First-principles data

- Fe8Si (I4/mmm): r²SCAN with spin–orbit coupling magnetic anisotropy constant -1.08 MJ/m³, magnetic anisotropy energy -0.089 meV per magnetic atom